First-principles data

first transition state in the aqueous cleavage of the Ti-N bond of TiF3-NH2 (a cluster model of the oxidised surface of a nitride of Ti) by HF2⁻, 3 further explicit waters, etchant at 1 mol/L, a path on which the metal first binds the new group; at this point: Ti-F forms; ωB97M-V/SMD//B3LYP-D4; Wiberg bond index of the Ti–N bond to the leaving group 0.36; IAO partial charge of the central Ti 1.61 e; intrinsic atomic orbital (IAO) charge of the departing nitrogen -0.80 e; WBI of the forming Ti–F bond 0.05
intermediate in aqueous H3PO4 cleavage of the Ti-N bond of Ti(OH)3-NH2, a cluster model of an oxidised Ti nitride surface, 3 further explicit waters, etchant at 1 mol/L, a path on which the metal first binds the new group; at this point: with the bond whole and a new group other than water on the metal; ωB97M-V/SMD//B3LYP-D4; Wiberg bond index of the Ti–N bond to the leaving group 0.35; IAO partial charge of the central Ti 1.49 e; intrinsic atomic orbital (IAO) charge of the departing nitrogen -0.79 e